Simulation summary

[GGA-PBEsol] Pb9Cd3Se4S2Te6 (space group C2/m): direction-averaged hole mass mh (harmonic mean) = 0.221 m_e, formation energy referenced to the R-3m phases of Pb3CdSe2Te2 and Pb3CdS2Te2 = 1.767 meV/atom
[GGA-PBEsol] rocksalt EuO (110), 3.5 Å film: work function φ = 2.29 eV [expt.: EuO (Fm-3m): work function 2 eV]
[GGA-PBEsol] Li2VAlO4 (space group Pmmn, No. 59): cell volume per atom = 9.7 Å^3/atom
[GGA-PBEsol] WMo2Ge6 (space group C2/m, No. 12): lattice parameter a = 8.822 angstrom, b = 3.297 angstrom, c-axis lattice parameter = 9.895 angstrom
[r²SCAN] Ta2Te2SeS (space group P3m1) (remark: doubtful: it includes the strain energy of another functional's geometry): formation energy referenced to the P3m1 phases of Ta2Se3S and Ta2Te3S = 4.344 meV/atom
[GGA-PBE] In3Al3Sb2PAs3 (space group P31m, No. 157): direction-averaged hole mass mh (harmonic mean) = 0.104 m_e, polycrystalline shear modulus in the Voigt-Reuss-Hill approximation = 28.55 GPa, Hill Young's modulus EH = 72.70 GPa, largest normal-mode wavenumber at the simulation cell's Brillouin-zone center = 379.3 cm^-1, formation energy referenced to the P3m1 phases of InAlPAs and InAlSbAs = -8.595 meV/atom, VRH Poisson's ratio = 0.273
[LDA] CdSc2Se4 (space group P-42m, No. 111): formation energy per atom = -1.17 eV per atom
[r2SCAN+D3(BJ)] Au (space group Fm-3m), (111) surface, 7.1 Å film (remark: doubtful: it includes the strain energy of another functional's geometry): γ_surf = 1.28 J m⁻² [expt.: Au (Fm-3m): mean surface energy 1.35 J/m² (solid-vapor)]
[PET-OMAD-S+D3(BJ) (machine-learned potential)] wurtzite AlP (space group P63mc, No. 186): cell volume per atom = 20.0 Å^3/atom
[GGA-PBEsol] Cs2ZrI6 (space group Fm-3m), Ba substituting for Cs, 25% Ba (remark: doubtful: the result may have an error that comes from the set-up or the analysis): ⟨d⟩ from the doped site to its 12 NNs = 3.960 angstrom
[GGA-PBEsol] CuBiOTe (space group P4/nmm, No. 129): formation energy per atom = -0.58 eV per atom
[PBE+D3(BJ)] In2TeSe (space group R3m), sheet, 1 layer: formation energy per atom = -0.29 eV per atom
[r²SCAN] Ga3Al2P4As (space group Cm), (010) surface, 3.9 Å film: computed lowest direct bandgap = 2.421 eV
[LDA] Ca3Cu2O4Cl2 (101) (space group I4/mmm, No. 139), 11.4 Å film: density of states N(E) averaged over approximately EF ± 0.2 eV = 0.228 states/eV per atom
[GGA-PBEsol] MnP-type PdGe: density of states N(E) averaged over approximately EF ± 0.4 eV = 0.279 states/eV per atom
[GGA-PBE] 2H-SiC (10-10) (space group P63mc, No. 186), 10.7 Å film, hydrogen-capped: electron affinity (EA) = 2.19 eV
[r²SCAN] WGeSi (110) (space group I4mm, No. 107), 11.6 Å film: work function φ = 4.33 eV
[GGA-PBEsol] TaW2N3 (space group P-6m2, No. 187): lattice parameter a = 2.877 angstrom, c-axis lattice parameter = 17.21 angstrom
[GGA-PBEsol] CsMn2P2 (101) (space group I4/mmm, No. 139), 3.6 Å film: average nearest-neighbor distance = 2.456 angstrom, vertical distance between the film's topmost and bottommost nuclei = 2.406 angstrom, minimum nearest-neighbour distance = 2.202 angstrom
[r²SCAN] AgO (space group P42/mmc, No. 131), neutral missing O atom, 32-atom cell: avg. 1NN radial relaxation around the defect (+ outward, − inward) = -0.216 angstrom, greatest distance moved by any host atom = 0.223 angstrom
[MACE-MPA-0 (machine-learned potential)] NaAlSi (space group Cmme, No. 67), neutral Na self-interstitial, under -1% of biaxial strain in the (110) plane, 24-atom cell, from the pure elements (remark: doubtful): E_form = 1.00 eV
[GGA-PBEsol] ordered In0.5Ga0.5Sb (11-20) (space group P3m1, No. 156), 8.9 Å film: electron affinity (EA) = 3.87 eV
[GGA-PBE] CoIr (space group P4/mmm, No. 123): cell volume per atom = 12.6 Å^3/atom
[GGA-PBE] MoGaSi (0001) (space group P3212, No. 153), 6.6 Å film: density of states N(E) averaged over approximately EF ± 0.2 eV = 0.823 states/eV per atom
[PET-OMat-S (machine-learned potential)] MgCdZn3Se5 (space group Imm2, No. 44): cell volume per atom = 25.5 Å^3/atom
[PET-MAD-S 1.6 (machine-learned potential)] Al6NP2As3 (space group Cm): cell volume per atom = 19.6 Å^3/atom
[HSE] VSnTe4 (space group P2/m, No. 10): largest atomic spin magnetic moment = 1.846 μB
[rSCAN] BaSi (001) (space group Cmcm, No. 63), 10.2 Å film: density of states N(E) averaged over approximately EF ± 0.2 eV = 0.643 states/eV per atom
[SevenNet-0 (machine-learned potential)] Nb8C7N (space group P-3m1): polycrystalline shear modulus in the Voigt-Reuss-Hill approximation = 90.87 GPa, Hill Young's modulus EH = 247.1 GPa, largest normal-mode wavenumber at the simulation cell's Brillouin-zone center = 640.1 cm^-1, formation energy referenced to the P63/mmc phases of NbN and NbC = -10.23 meV/atom, VRH Poisson's ratio = 0.359, polycrystalline longitudinal elastic wave velocity vl = 7.342 km s⁻¹
[SCAN] Ga6N5As (space group P3m1), Sn substituting for Ga (site 2 of 6), 16.7% Sn: density of states N(E) averaged over approximately EF ± 0.4 eV = 0.190 states/eV per atom
[PW91] ordered Sn0.2Si0.8C (space group R3m, No. 160), neutral missing Sn atom, 40-atom cell (remark: doubtful: the moment doesn't fit the electron count, so bands are partly filled on this k-mesh): net μ_spin per cell = 1.114 μB, largest atomic spin magnetic moment = 0.220 μB
[r2SCAN+D3(BJ)] AgP2BiSe6 (space group R-3, No. 148), 2D sheet, 1 layer (remark: doubtful): electron affinity (EA) = 3.97 eV